At the B3LYP-D4/C-PCM level, the intermediate in the aqueous cleavage of the Ge-N bond of Ge(OH)3-NHGeH3 (a cluster model of germanium oxynitride) by water (3 further explicit waters, in pure water, associative path; at this point: adduct) shows a germanium–nitrogen separation along the bond to the leaving group of 2.052 angstrom.